{"formula": "otherwise H-covered Si(001)-2×1 with rebonded SB steps", "case": "reaction SiH3CH3(g) → SiH2CH3* + H* (dissociative adsorption) at two neighbouring rebonded atoms at a step's foot (bare Si and bare Si), 4.73 nm² cell", "xc": "transition-state theory on HSE06-D3(BJ)//r²SCAN+rVV10", "remark": "r2SCAN+rVV10 missed its lab check on barriers; the saddle may be that of another motion", "log10 of the rate of crossing the barrier in s⁻¹ (from the gas at 1 Torr, per free site, 400 °C)": 4.2, "log10 of the rate of crossing the barrier in s⁻¹ (from the gas at 1 Torr, per free site, 600 °C)": 3.8, "log10 of the rate of crossing the barrier in s⁻¹ (from the gas at 1 Torr, per free site, 800 °C)": 3.5, "log10 of the rate of crossing the barrier in s⁻¹ (from the gas at 1 Torr, per free site, 1000 °C)": 3.4, "log10 of the rate constant of crossing the barrier in s⁻¹ (from the adsorbed state, 400 °C)": 11.4, "log10 of the rate constant of crossing the barrier in s⁻¹ (from the adsorbed state, 600 °C)": 11.6}
{"formula": "low-cristobalite SiO2(101) with 4.9 single silanol groups per square nanometre", "case": "reaction O-H* + Si2Cl6 → O-Si(SiCl3)Cl2* + HCl (first ligand exchange; SiCl3 = trichlorosilyl), 1.63 nm² cell", "xc": "transition-state theory on rev-vdW-DF2//r²SCAN+rVV10", "remark": "r2SCAN+rVV10 missed its lab check on barriers", "log10 of the rate of crossing the barrier in s⁻¹ (from the gas at 1 Torr, per free site, 100 °C)": -4.1, "log10 of the rate of crossing the barrier in s⁻¹ (from the gas at 1 Torr, per free site, 200 °C)": -3.4, "log10 of the rate of crossing the barrier in s⁻¹ (from the gas at 1 Torr, per free site, 300 °C)": -2.9, "log10 of the rate of crossing the barrier in s⁻¹ (from the gas at 1 Torr, per free site, 400 °C)": -2.6, "log10 of the rate constant of crossing the barrier in s⁻¹ (from the adsorbed state, 100 °C)": 2.8, "log10 of the rate constant of crossing the barrier in s⁻¹ (from the adsorbed state, 200 °C)": 4.6}